Simulation summary

compound  space group  case  method  remark  total spin-up minus spin-down population of the Co atoms [electrons]  total spin-up minus spin-down population of the La atoms [electrons]  total spin-up minus spin-down population of the O atoms [electrons]
hexagonal lanthanum oxide  P-3m1  Co on the La site, +3 charge state, S = 5/2, symmetry close to Cs  PBEsol on HSE06 geometries  a lower, rearranged state exists; not a gapped ground state in this method  2.92  0.07  2.00